Crystal  Space group  Theory  Result
K₄ZnOS₂  P2₁/c  HSE06  ΔHf -1.16 eV atom⁻¹
ScCu₃Ga₂  P6₃/mmc  r2SCAN  G-modulus 55 GPa; Young's modulus 143 GPa